Simulation summary

Cs$_{2}$MgFeC$_{6}$N$_{6}$ in Fm-3m, neutral $\mathrm{v_{C}}$ defect, 32-site supercell | r2SCAN | net magnetic moment of the simulation cell (spin only) 2 Bohr magnetons | largest on-site spin moment 1.100 Bohr magnetons
Sr$_{2}$SiO$_{4}$ (strontium orthosilicate) in I4/mmm | N12 | electron effective mass 0.55 m₀
hcp iron, $\mathrm{Rh_{Fe}}$ defect, 1 out of 36 | r2SCAN (remark: doubtful: it includes the strain energy of another functional's geometry) | substitution energy -4.59 eV
IrSbP in P21/c, (010) surface, 12.3 Å film | PBEsol | E$_{vac}$ − E$_{CBM}$ 4.77 eV